Simulation summary

1. the first transition state in the aqueous cleavage of the Sc-N bond of Sc(OH)2(H2O)-NHSc(OH)2(H2O) (a cluster model of ScN) by H3PO4, 3 further explicit waters, etchant at 1 mol/L, a path on which the metal first binds the new group; at this point: Sc-O forms: ωB97M-V/SMD//B3LYP-D4 Wiberg bond order (WBO) of the forming scandium–oxygen bond 0.10
2. bare monoclinic HfO2(-111), reaction ZrCp(NMe2)3 → Zr(C5H5)(NMe2)2* + NMe2* (dissociative adsorption), 1.31 nm² cell: HSE06-D3(BJ)//r²SCAN+rVV10 (remark: not checked against measurements) energy of the product relative to the separated reactants -3.67 eV
3. a-ZrSiO4, reaction Si-O + NH3 → Si-NH2 + H-O of one molecule with one Si-O bond, for a representative 1.64 Å bond between the Si under attack (bound to 4 O) and the leaving-group O (bound to 1 Si and 2 Zr, at 113° and 132° to the bond): transition-state theory on r²SCAN+rVV10 (remark: not checked against measurements; a learned potential made the glass; other bonds change too; may be several orders of magnitude too high; the search is unsure in glasses with a metal; includes the molecule's move from another atom, where it may react more easily; rough, as the saddle's unstable mode wasn't resolved; no tunnelling or back reaction) log10 of the first-order rate constant in s⁻¹ at 25 °C for a molecule adjacent to the bond -41.2
4. (10-10) surface of GaN, capped with one F per top-layer Ga and one H per top-layer N, after removal of 6.1 N per nm² with 3 F put in place of each, reaction N(surface) + 3/2 F2(g) → 3 F(surface) + 1/2 N2(g), surface unit cell of 0.99 nm²: HSE06//r²SCAN+rVV10 (remark: not checked against measurements) mean ΔE_rxn from zero up to this coverage -9.03 eV